Calculated properties

Crystal  Space group  Method  Remark  Energy of mixing from FrAg3S2 and FrAu3S2 in the P-3m1 structure [meV/atom]
Fr2Ag5AuS4  C2/m  HSE06  doubtful: it includes the strain energy of another functional's geometry  -5.705